Simulation summary

Calculations on an ordered monolayer of the thiol C12H10S (R-SH → RS* + ½ H2, R = biphenyl-4-yl) on bare Ru(0001) (3.97 molecules per nm², 2 per cell) with r²SCAN+rVV10 on rev-vdW-DF2 geometries (remark: this kind of calculation missed its lab check; such changes were mostly too negative) yield a ΔΦ of -1.85 eV.
With r²SCAN on r²SCAN+rVV10 geometries, we obtain for an O atom (bonded to N and Si of the surface) of reacted atomic O (turned into H2NO (with NH2 from the slab, on Si)) on β-Si3N4 (0001) facet functionalized with NH2 at 6.0/nm² and NH at 6.0/nm² (surface coverage 0.67 nm⁻²) (remark: other products may be lower) a ground-state QTAIM charge of O of -1.01 e, a Bader charge on O in the core-hole state, including the charge of the hole of -0.57 e and an adsorbate Bader electron gain in the core-hole state (overstates charge transfer) of 0.56.
With PBE0-D3(BJ)//ωB97X-D3(BJ), we obtain for the gas-phase ion-pair formation e⁻ + SiCpCl3 → SiCpCl2⁺ + Cl⁻ + e⁻ (remark: not checked against measurements) a 0 K thermochemical threshold energy of 7.56 eV.
Calculations on a Ga atom (bonded to 5 O; 1.96 Å from the defect) at an O vacancy (charge +2; the missing O was bonded to 2 Ga and 1 Zn; nearest metals Ga at 2.0 Å, Zn at 2.4 Å, Ga at 2.9 Å, Ga at 3.0 Å and Ga at 3.1 Å) in amorphous Ga-Zn oxide (Ga:Zn = 5:1) with r2SCAN (remark: such values missed their lab check; a learned potential made the glass; includes a lasting rearrangement of the glass) yield a NQCC C_Q for Ga-71 of -14.0 MHz and an EFG tensor asymmetry of 0.79.
Calculations on a Sc-for-Si substitution in alpha-quartz SiO2 (+1 charge state, S = 1, near-C1 symmetry) with DD-PBE0 on HSE06 geometries (remark: a lower, rearranged state exists) yield a summed spin population Σρ(O) of 2.02 electrons, a summed spin population Σρ(Sc) of -0.01 electrons and a summed spin population Σρ(Si) of -0.01 electrons.
Calculations on a Zn atom (bonded to 4 O and 1 H; to 4 O without the defect; 2.19 Å from the defect) at interstitial H (charge -1; as H on metal; nearest metals In at 1.8 Å, Zn at 2.2 Å, Zn at 2.9 Å, Zn at 2.9 Å and Ga at 3.1 Å) in amorphous indium gallium zinc oxide with an atomic ratio of In:Ga:Zn = 1:3:2 with r2SCAN (remark: such values missed their lab check; a learned potential made the glass; usually not the lowest form at this charge; includes a lasting rearrangement of the glass) yield an electric quadrupole interaction constant C_Q(⁶⁷Zn) of 39.9 MHz and an EFG tensor asymmetry of 0.59.
With PBEsol on r²SCAN geometries, we obtain for Sn on Si's site in Ti5Si3 (P63/mcm) (rich limits set by the pure elements or spontaneous vacancies, ignoring other compounds) (remark: not checked against measurements) a heat of solution of bulk tin at the Ti-rich limit of -0.72 eV and a heat of solution of bulk tin at the Si-rich limit of 1.52 eV.
With r²SCAN (VASP), we obtain for Al on Ga's site at the coherent twin boundary on (111) in GaP (F-43m) (a rotation twin, charge 0, relative to its site in the bulk) (remark: not checked against measurements) a site energy at 1.2 Å from the fault center toward the anion face (hexagonal stacking) of 0.000 eV, a relative energy of the site with local cubic stacking 2.0 Å from the fault midplane on the cation-face side of -0.008 eV, a relative energy of the site in a cubic-stacked layer 4.3 Å from the fault centre towards the anion-terminated face of -0.002 eV, a relative energy of the site with local cubic stacking 5.1 Å from the fault midplane on the cation-face side of 0.000 eV and a relative energy of the site in a cubic-stacked layer 7.5 Å from the fault centre towards the anion-terminated face of 0.000 eV.
With r²SCAN on r²SCAN+rVV10 geometries, we obtain for a C atom (bonded to H, N and C, and to Si of the surface) of intact adsorbed pyridine on clean (010) face of orthorhombic NiSi (Pnma, shortest axis b) (surface coverage 0.89 nm⁻²) (remark: the thin slab distorts; the surface is metastable, as it has a lower form) a ground-state QTAIM charge of C of -0.17 e, a Bader charge on C in the core-hole state, including the charge of the hole of -0.93 e and an adsorbate Bader electron gain in the core-hole state (overstates charge transfer) of 0.65.
Calculations on the gas-phase reaction Zn(OEt)2 → Zn(OEt) + OEt with ωB97M-V//PBE0-D3(BJ) (remark: not checked against measurements) yield a bond dissociation enthalpy at 298 K of 343.8 kJ mol⁻¹, a ΔrG (298 K, 1 bar) of 287 kJ mol⁻¹, a ΔrG (500 K, 1 bar) of 246 kJ mol⁻¹ and a ΔrG (700 K, 1 bar) of 205 kJ mol⁻¹.
Calculations on an In atom (with a share of the trapped electrons; neighbours O at 2.14, 2.19, 2.19 and 2.36 Å; nearest metal Ga at 2.74 Å; 3.66 Å from the defect) at interstitial H (charge -1; as a hydroxyl; nearest metals In at 2.7 Å, In at 2.8 Å, In at 2.8 Å, Ga at 2.8 Å and Ga at 2.9 Å) in amorphous InGaZnO4 of low density (4.75 g/cm³) with r2SCAN (remark: such values missed their lab check, which had only other elements; a learned potential made the glass; it may ionize in a larger cell; metals trap two of the electrons, and in HSE06 such forms are almost never as stable as charge +1; includes a lasting rearrangement of the glass) yield a ¹¹⁵In quadrupole coupling C_Q (eQV_zz/h) of -187 MHz and an EFG tensor asymmetry of 0.52.
Calculations on a Si vacancy in zinc-blende Si0.5Ge0.5 (an ordered alloy, charge -2, spin 1, about C3v symmetry, nucleus: Si with 4 Ge at 2.40 to 2.41 Å, 2.41 Å from the atom with the most spin, mean of 3 alike) with HSE06 (remark: the ground state is unsure; rough, as it's sensitive to the k-mesh; the isotropic part lacks core polarization) yield a weakest principal silicon-29 hyperfine coupling of -1.39 MHz, an intermediate-magnitude principal value of the ²⁹Si hyperfine tensor of -2.24 MHz and a ²⁹Si principal hyperfine coupling constant of largest magnitude of -5.06 MHz.
With r²SCAN+rVV10, we obtain for a free-standing (100) slab of cubic (Fm-3m) HfO2 with 4 cation layers (bare surfaces) (remark: not checked against measurements; the film left that phase as it relaxed, and what it became depends on the search) an average bond length d_avg in cation layer 1 from the surface (mean of both sides of the slab) of 2.039 Å and an average bond length d_avg in cation layer 2 from the surface (mean of both sides of the slab) of 2.092 Å.
Calculations on MoO2Cl2 adsorbed on a full inhibitor layer of trimethoxy(propyl)silane (bound by Si(nPr)(OMe)3 → SiC5H13O2* + CH3O*; 1.3 per nm²), less one molecule per cell, on clean TiSi2(001) with the C54 structure (1.57 nm² of surface per supercell) with optB88-vdW//r²SCAN+rVV10 (remark: not checked against measurements; the slab has a lower form) yield an energy change on adsorption of the intact molecule (negative if bound) of -4.73 eV.
Calculations on an I atom (bonded to Hf; one of 4 alike) of intact adsorbed HfI4 on 4H-SiC(0001) surface with one OH bonded to each topmost Si atom (surface coverage 1.02 nm⁻²) with r²SCAN ΔSCF on r²SCAN+rVV10 geometries (remark: its lab check passed, but had no case like this; an idealized termination) yield an I 3d5/2 core-level binding energy (CLBE, from the surface's pre-adsorption vacuum level, aligned to one measured peak) of 623.18 eV.
Calculations on gaseous GeHI⁻ (doublet, anion of: iodogermylene) with ωB97X-D3(BJ) yield a zero point energy (ZPE) of 0.163 eV.
Calculations on the elementary step SiHF* → SiF* + H* on the Ru/Si-terminated (110) surface of RuSi in the CsCl structure type with harmonic transition-state theory on rev-vdW-DF2 (remark: this method missed its lab check on barriers) yield a log10 k_fwd (s⁻¹) at 200 °C of 6.6, a log10 k_fwd (s⁻¹) at 300 °C of 7.7, a log10 k_fwd (s⁻¹) at 400 °C of 8.6 and a 300 °C reverse rate constant per site at unit coverages, log10(k/s⁻¹) of 7.1.
Calculations on a Cl atom (bonded to 3 Mo of the surface; one of 2 alike) of reacted SOCl2 (split into S (on Mo), O (on Mo) and 2 × Cl (on Mo)) on bare (110)-oriented molybdenum surface (surface coverage 0.89 nm⁻²) with r²SCAN+rVV10 (remark: other products may be lower) yield a length of the shortest bond from chlorine to surface molybdenum of 2.51 Å, a maximum Cl–Mo bond distance to the substrate of 2.58 Å and a Δz above the uppermost heavy atom of the adsorbate-free surface of 1.9 Å.
Calculations on germanium interstitial in amorphous Al2O3 (charge +2 e, most stable site in each amorphous cell, cell-averaged) with r2SCAN (remark: a learned potential made the glass) yield a net Bader charge of Ge of 1.31 e and a total magnetic moment of 0 Bohr magnetons.
With transition-state theory on rev-vdW-DF2//r²SCAN+rVV10, we obtain for the reaction O-H* + AlMe3 → O-AlMe2* + CH4 (AlMe3 = trimethylaluminium) on Cu2O(100) with a bridging OH density of 5.6 nm⁻², as a model of the native oxide on Cu (at a gas pressure of 10 Pa, in a 1.43 nm² simulation cell) (remark: this method missed its lab check on sticking probabilities) a log10 of the site-normalized net reaction rate in s⁻¹ at 150 °C, with competing channels neglected of 4.5, a log10 of the site-normalized net reaction rate in s⁻¹ at 250 °C, with competing channels neglected of 4.4, a log10 of the site-normalized net reaction rate in s⁻¹ at 350 °C, with competing channels neglected of 4.3 and a log10 of the site-normalized net reaction rate in s⁻¹ at 450 °C, with competing channels neglected of 3.9.
With transition-state theory on r²SCAN+rVV10, we obtain for the reaction Zr(NMe2)4 → C8H23N4Zr* + H* (by C-H scission; Zr(NMe2)4 = tetrakis(dimethylamido)zirconium) at a full inhibitor layer of (dimethylamino)trimethylsilane (bound by SiMe3(NMe2) → SiC5H14N* + ½ H2; 2.0 per nm²) on W (110), bare (at a gas pressure of 10 Pa, in a 1.48 nm² simulation cell) (remark: not checked against measurements; a product has no bond to the surface, and might desorb; an unconfirmed saddle; the inhibitors move aside, over an unknown barrier; with estimated vibrations) a log kb (base 10, backward reaction, s⁻¹) at 250 °C of 13.0.
Calculations on a C atom (in C3H9Si; bonded to 3 H and Si; one of 3 alike) of reacted SiMe3Cl (split into C3H9Si (on O) and Cl (with no bond to the surface)) on amorphous Al2O3 with 7.2 OH groups/nm² (surface coverage 0.90 nm⁻²) with r²SCAN ΔSCF on r²SCAN+rVV10 geometries (remark: its lab check passed, but had no case like this; one small patch, and a learned potential made the glass; the surface is metastable, as it has a lower form; other products may be lower) yield a C 1s core-level binding energy (CLBE, from the surface's pre-adsorption vacuum level, aligned to one measured peak) of 289.16 eV.
With r²SCAN+rVV10//rev-vdW-DF2, we obtain for Al–Cl bond cleavage in Al(N(CH3)2)3Cl* to give Al(N(CH3)2)3* and Cl* on the Al-terminated (110) surface of Al3Ti (remark: this method puts whole depositions too far uphill) a ΔEr (each adsorbed species calculated separately) of -0.17 eV.
With LAK on r²SCAN geometries, we obtain for an In atom (neighbours O at 2.08, 2.12, 2.14, 2.17 and 2.18 Å; nearest metal Zn at 3.05 Å; 5.16 Å from the defect) at an O vacancy (charge +1; the missing O was bonded to 3 Zn; nearest metals Zn at 1.7 Å, Zn at 1.8 Å, Zn at 2.1 Å, Zn at 2.9 Å and Zn at 3.2 Å) in a-InZnO (In:Zn = 1:2) (remark: not checked against measurements; a learned potential made the glass; it may ionize in a larger cell; the isotropic part lacks core polarization; this form is never the stable one in HSE06) a ¹¹⁵In isotropic hyperfine coupling constant of 86.0 MHz, a principal ¹¹⁵In hyperfine coupling constant of least magnitude of 82.0 MHz, a principal ¹¹⁵In hyperfine coupling constant of intermediate magnitude of 82.0 MHz and a principal hyperfine parameter Aii of ¹¹⁵In (largest in magnitude) of 93.0 MHz.
Calculations on ZrO2:Y (Pca2₁, 6.25% cation-site substitution, 1.56% of O sites vacant for charge balance) (Zr30Y2O63 SQS (one configuration), (001) film strained biaxially by +2%, collective polarization reversal with role reversal of polar and spacer layers) with r²SCAN+rVV10 (remark: this method missed its lab check; the path passes a structure below both polar states; real films switch at far lower fields) yield an Ec (intrinsic, max. path slope, forward) of 19.7 MV/cm and an intrinsic coercive field from the maximum slope of the switching path, backward of 19.2 MV/cm.
With PBE0-D3(BJ)/SMD//B3LYP-D4, we obtain for the aqueous cleavage of the Si-O bond of Si((CH2)3NH2)(OH)2-OSiH3 (a cluster model of a low-k film or a silane's monolayer) by HF with H3O⁺ (reactants plus 3 explicit H2O, preformed etchant complex conc. 1 M, associative mechanism) (remark: this method missed its lab check; in ωB97M-V/SMD it lies below a neighboring minimum, so is no barrier from that side) a G(TS2) − G(separated reactants) for H transfer at 25 °C of -10.0 kJ mol⁻¹.
Calculations on the reaction O-H* + Ru(tmm)(CO)3 → O-Ru(CO)3(tmm·H)* (Ru(tmm)(CO)3 = tricarbonyl(trimethylenemethane)ruthenium) on wurtzite CoO(0001) with 5.7 bridging OH per nm² (a model of cobalt's native oxide) (1.40 nm² cell, gas at 10 Pa) with transition-state theory on optB88-vdW//r²SCAN+rVV10 (remark: r2SCAN+rVV10 missed its lab check on sticking probabilities; the saddle may be that of another motion; this method nearly closes the oxide's gap; with estimated vibrations) yield an Arrhenius Ea of the reaction from the adsorbed state at 250 °C of 0.80 eV, a lg(k/s⁻¹) for the reaction starting from the adsorbed state, 250 °C of 4.8, a log kb (base 10, backward reaction, s⁻¹) at 250 °C of 5.4 and a base-10 logarithm of the per-site forward rate in s⁻¹ at 250 °C, assuming no reverse reaction of -2.8.
With r2SCAN, we obtain for the Ru_Al-H_i pair in Al (Fm-3m) (108-site cell, d_pair = 3.34 Å, 3 host neighbors in common, CN(H–Al) = 6) (remark: not checked against measurements) an E_bind (> 0 attractive, < 0 repulsive) of -0.051 eV.
Calculations on the reaction Ir(MeCp)(chd)* → Ir(MeCp)* + chd* on Ir(111) (chd: 1,3-cyclohexadiene) with harmonic transition-state theory on optB88-vdW//rev-vdW-DF2 (remark: the same calculation in rev-vdW-DF2 missed its lab check on barriers; the path may rise further; only an estimate, as no saddle converged) yield a log10 k_fwd (s⁻¹) at 200 °C of -0.4, a log10 k_fwd (s⁻¹) at 300 °C of 2.1, a log10 k_fwd (s⁻¹) at 400 °C of 3.9, a 300 °C reverse rate constant per site at unit coverages, log10(k/s⁻¹) of -24.3 and a log10 of the probability of reaction per surface impingement from the gas at 300 °C of -5.3.
Calculations on the reaction Sc* + 3 F* + 3 Si(CH3)3(OCH3)(g) → Sc vacancy + Sc(OCH3)3(g) + 3 SiF(CH3)3(g) at a top Sc atom (originally bonded to 5 F) on 5-coordinated surface site of ScF3 (100) (periodic surface cell, 1.62 nm² in area) with HSE06-D3(BJ)//r²SCAN+rVV10 (remark: r2SCAN+rVV10 missed its lab check on which materials etch; the vacancy's form may be peculiar to r2SCAN+rVV10) yield an overall ΔE per removed atom of 5.82 eV.
With LDA on r²SCAN+rVV10 geometries, we obtain for an MFM capacitor at V = 0 (film: Pca21 Hf0.5Zr0.5O2 (001), both electrodes: Mo (110)) (8 cation planes thick, ordered alloy, bcc Mo strained to fit the film, abrupt single-domain model, polarization counted from cubic fluorite, with 1 O added for each outermost cation at its top interface, polarized toward the top interface) (remark: not checked against measurements; includes any change in the interface's reconstruction) a ΔE vs. stoichiometric interface (ref. O2, 0 K, no correction) of -4.52 eV per O added.
Calculations on the gas-phase dissociative electron attachment e⁻ + Et2O → OEt⁻ + C2H5 (parent molecule: diethyl ether) with r²SCAN-D4//ωB97X-D3(BJ) (remark: not checked against measurements) yield a 0 K thermochemical threshold energy of 1.68 eV.